MFM capacitor at V = 0 (film: Pca21 Hf0.5Zr0.5O2 (001), both electrodes: TiN (111) with N termination), monodomain ordered-alloy film 8 cation layers thick, rock-salt TiN strained into registry with it, atomically sharp interfaces, cubic fluorite taken as zero polarization, H added to the top interface at 1/2 per outermost cation, P_up state (toward the top electrode)
functional: TASK on r²SCAN+rVV10 geometries
remark: not checked against measurements; an electrode reconstructed; an electrode reconstructed in the reference capacitor
electron barrier shift ΔΦ_e at the upper interface (nonstoichiometric minus stoichiometric): -0.38 eV

orthorhombic (Pca2_1) Hf0.5Zr0.5O2(001) ferroelectric capacitor with W(110) electrodes at zero bias, monodomain layer 8 cation planes thick, ordered cation sublattice, abrupt junctions, bcc W strained to be commensurate with the layer, P measured from cubic fluorite, O-rich upper interface (1/2 extra per outermost cation), polarized toward it
functional: PBEsol on r²SCAN+rVV10 geometries
remark: not checked against measurements
electron barrier shift ΔΦ_e at the upper interface (nonstoichiometric minus stoichiometric): -0.51 eV